First-principles data

Crystal, Space group, Functional, Result
Cu5GaP, P4/mmm, r²SCAN, unscreened Drude plasma energy 6.48 eV; lowest principal unscreened plasma frequency 6.17 eV; lowest bulk plasmon energy 16.33 eV; −ε′/ε″ (633 nm) 0.43; αs (opaque sample) 35 %; T_lum (film thickness 10 nm) 39 %
orthorhombic BaCaCuSi3, Fmmm, r²SCAN, unscreened Drude plasma energy 1.79 eV; lowest principal unscreened plasma frequency 1.39 eV; lowest bulk plasmon energy 12.31 eV; αs (opaque sample) 60 %; T_lum (film thickness 10 nm) 31 %; hyperbolic bandwidth 0.00 eV
orthorhombic PtSb2, Pnnm, r²SCAN, unscreened Drude plasma energy 2.89 eV; lowest principal unscreened plasma frequency 2.59 eV; lowest bulk plasmon energy 17.40 eV; αs (opaque sample) 48 %; T_lum (film thickness 10 nm) 14 %; hyperbolic bandwidth 0.00 eV
orthorhombic MgPt2AuO6, Cmmm, r²SCAN, unscreened Drude plasma energy 2.33 eV; lowest principal unscreened plasma frequency 1.21 eV; lowest bulk plasmon energy 1.12 eV; extent of the optically clear region above the plasmon energy 1.12 eV; αs (opaque sample) 73 %; T_lum (film thickness 10 nm) 71 %
cubic FeRuPtAl, F-43m, r²SCAN, "unscreened Drude plasma energy 4.33 eV; lowest bulk plasmon energy 19.67 eV; αs (opaque sample) 47 %; T_lum (film thickness 10 nm) 17 %; mean ε2 over 800–2500 nm (interband only, no Drude term) 17"
orthorhombic La3Ag9Ga2, Immm, r²SCAN, unscreened Drude plasma energy 3.17 eV; lowest principal unscreened plasma frequency 2.48 eV; lowest bulk plasmon energy 10.18 eV; −ε′/ε″ (633 nm) 0.69; αs (opaque sample) 33 %; T_lum (film thickness 10 nm) 30 %
monoclinic Ag5SbO4, C2/m, r²SCAN, unscreened Drude plasma energy 2.93 eV; lowest principal unscreened plasma frequency 1.70 eV; lowest bulk plasmon energy 11.50 eV; interband threshold energy Eib 0.97 eV; αs (opaque sample) 67 %; T_lum (film thickness 10 nm) 61 %
rhombohedral Zr5Sn2C3, R-3m, r²SCAN, unscreened Drude plasma energy 4.36 eV; lowest principal unscreened plasma frequency 2.75 eV; lowest bulk plasmon energy 16.64 eV; αs (opaque sample) 46 %; T_lum (film thickness 10 nm) 26 %; hyperbolic bandwidth 0.00 eV
AuCu3-type LaSn3, -, r²SCAN, "unscreened Drude plasma energy 7.14 eV; lowest bulk plasmon energy 13.57 eV; −ε′/ε″ (633 nm) 0.64; αs (opaque sample) 25 %; T_lum (film thickness 10 nm) 19 %; mean ε2 over 800–2500 nm (interband only, no Drude term) 41"
orthorhombic Ba6MgAg5, Cmmm, r²SCAN, unscreened Drude plasma energy 3.55 eV; lowest principal unscreened plasma frequency 3.35 eV; lowest bulk plasmon energy 6.60 eV; αs (opaque sample) 49 %; T_lum (film thickness 10 nm) 43 %; hyperbolic bandwidth 0.00 eV
tetragonal Hf2Ni2Cu, P4/mbm, r²SCAN, unscreened Drude plasma energy 4.29 eV; lowest principal unscreened plasma frequency 3.77 eV; lowest bulk plasmon energy 16.60 eV; αs (opaque sample) 41 %; T_lum (film thickness 10 nm) 23 %; hyperbolic bandwidth 0.00 eV
cubic YMgPdAu, F-43m, r²SCAN, "unscreened Drude plasma energy 6.48 eV; lowest bulk plasmon energy 11.51 eV; −ε′/ε″ (633 nm) 2.5; αs (opaque sample) 25 %; T_lum (film thickness 10 nm) 61 %; mean ε2 over 800–2500 nm (interband only, no Drude term) 27"
cubic MgPt6Cu, Fm-3m, r²SCAN, "unscreened Drude plasma energy 6.28 eV; lowest bulk plasmon energy 21.46 eV; −ε′/ε″ (633 nm) 0.87; αs (opaque sample) 25 %; T_lum (film thickness 10 nm) 22 %; mean ε2 over 800–2500 nm (interband only, no Drude term) 54"
cubic YAu2Zn, Fm-3m, r²SCAN, "unscreened Drude plasma energy 6.78 eV; lowest bulk plasmon energy 12.11 eV; −ε′/ε″ (633 nm) 1.7; αs (opaque sample) 23 %; T_lum (film thickness 10 nm) 44 %; mean ε2 over 800–2500 nm (interband only, no Drude term) 34"
tetragonal LaSnSb2, P4/nmm, r2SCAN+rVV10, unscreened Drude plasma energy 4.98 eV; lowest principal unscreened plasma frequency 2.94 eV; lowest bulk plasmon energy 14.30 eV; −ε′/ε″ (633 nm) 0.28; αs (opaque sample) 35 %; T_lum (film thickness 10 nm) 25 %
orthorhombic Zr3NiIr2ZnIn2, Amm2, r²SCAN, unscreened Drude plasma energy 2.77 eV; lowest principal unscreened plasma frequency 1.79 eV; lowest bulk plasmon energy 14.47 eV; αs (opaque sample) 44 %; T_lum (film thickness 10 nm) 18 %; hyperbolic bandwidth 0.00 eV
hexagonal Hf4GeC2As, P-6m2, r²SCAN, unscreened Drude plasma energy 3.64 eV; lowest principal unscreened plasma frequency 2.19 eV; lowest bulk plasmon energy 20.13 eV; −ε′/ε″ (633 nm) 0.07; αs (opaque sample) 47 %; T_lum (film thickness 10 nm) 30 %
Pd5AuBi4, I4, r²SCAN, "unscreened Drude plasma energy 4.47 eV; −ε′/ε″ (633 nm) 0.59; αs (opaque sample) 29 %; T_lum (film thickness 10 nm) 18 %; hyperbolic bandwidth 0.00 eV; mean ε2 over 800–2500 nm (interband only, no Drude term) 60"
tetragonal RuPdPt2, P4/mmm, r²SCAN, unscreened Drude plasma energy 6.63 eV; lowest principal unscreened plasma frequency 5.77 eV; −ε′/ε″ (633 nm) 0.94; αs (opaque sample) 20 %; T_lum (film thickness 10 nm) 13 %; hyperbolic bandwidth 0.00 eV
YMgAgIn, F-43m, r²SCAN, "unscreened Drude plasma energy 5.16 eV; lowest bulk plasmon energy 11.93 eV; interband threshold energy Eib 0.30 eV; αs (opaque sample) 43 %; T_lum (film thickness 10 nm) 27 %; mean ε2 over 800–2500 nm (interband only, no Drude term) 20"
monoclinic Ni8BP2, C2/m, r²SCAN, unscreened Drude plasma energy 3.93 eV; lowest principal unscreened plasma frequency 3.17 eV; lowest bulk plasmon energy 19.16 eV; −ε′/ε″ (633 nm) 0.06; αs (opaque sample) 43 %; T_lum (film thickness 10 nm) 26 %
EuAu2Si2, I4/mmm, r²SCAN, unscreened Drude plasma energy 4.33 eV; lowest principal unscreened plasma frequency 4.04 eV; lowest bulk plasmon energy 14.88 eV; αs (opaque sample) 43 %; T_lum (film thickness 10 nm) 31 %; hyperbolic bandwidth 0.00 eV
tetragonal Y5Cu4Au, P4/mmm, r²SCAN, unscreened Drude plasma energy 4.92 eV; lowest principal unscreened plasma frequency 4.40 eV; lowest bulk plasmon energy 11.99 eV; −ε′/ε″ (633 nm) 0.64; αs (opaque sample) 38 %; T_lum (film thickness 10 nm) 53 %
monoclinic Y3Pt3Al8, C2/m, r²SCAN, unscreened Drude plasma energy 3.20 eV; lowest principal unscreened plasma frequency 2.54 eV; lowest bulk plasmon energy 15.69 eV; −ε′/ε″ (633 nm) 0.14; αs (opaque sample) 41 %; T_lum (film thickness 10 nm) 24 %
tetragonal Mg3NbPt12, P4/mmm, r²SCAN, unscreened Drude plasma energy 4.16 eV; lowest principal unscreened plasma frequency 3.36 eV; lowest bulk plasmon energy 21.46 eV; −ε′/ε″ (633 nm) 0.19; αs (opaque sample) 36 %; T_lum (film thickness 10 nm) 13 %
tetragonal La6FeNiIn2, I4mm, r²SCAN, unscreened Drude plasma energy 3.68 eV; lowest bulk plasmon energy 10.41 eV; −ε′/ε″ (633 nm) 0.05; αs (opaque sample) 42 %; T_lum (film thickness 10 nm) 24 %; hyperbolic bandwidth 0.00 eV
rhombohedral AgHf4N3, R-3m, r²SCAN, unscreened Drude plasma energy 2.68 eV; lowest principal unscreened plasma frequency 2.15 eV; lowest bulk plasmon energy 14.42 eV; −ε′/ε″ (633 nm) 0.56; αs (opaque sample) 34 %; T_lum (film thickness 10 nm) 28 %
rhombohedral BaSrPtGa, R3m, r2SCAN+rVV10, unscreened Drude plasma energy 3.28 eV; lowest principal unscreened plasma frequency 2.35 eV; lowest bulk plasmon energy 6.47 eV; −ε′/ε″ (633 nm) 0.77; αs (opaque sample) 43 %; T_lum (film thickness 10 nm) 48 %
tetragonal ZrPt2In7, I4/mmm, r²SCAN, unscreened Drude plasma energy 5.13 eV; lowest principal unscreened plasma frequency 3.61 eV; lowest bulk plasmon energy 12.56 eV; αs (opaque sample) 39 %; T_lum (film thickness 10 nm) 16 %; hyperbolic bandwidth 0.00 eV
tetragonal Y2RhCu, P4/mmm, r²SCAN, unscreened Drude plasma energy 5.70 eV; lowest bulk plasmon energy 11.68 eV; −ε′/ε″ (633 nm) 0.49; αs (opaque sample) 40 %; T_lum (film thickness 10 nm) 43 %; hyperbolic bandwidth 0.00 eV
Sr2Pd2Pt, C2/c, r²SCAN, unscreened Drude plasma energy 2.52 eV; lowest principal unscreened plasma frequency 2.12 eV; lowest bulk plasmon energy 6.78 eV; αs (opaque sample) 51 %; T_lum (film thickness 10 nm) 33 %; hyperbolic bandwidth 0.00 eV
SrMgPdGa2, Imm2, r²SCAN, unscreened Drude plasma energy 5.05 eV; lowest principal unscreened plasma frequency 4.55 eV; lowest bulk plasmon energy 11.91 eV; −ε′/ε″ (633 nm) 0.38; αs (opaque sample) 35 %; T_lum (film thickness 10 nm) 25 %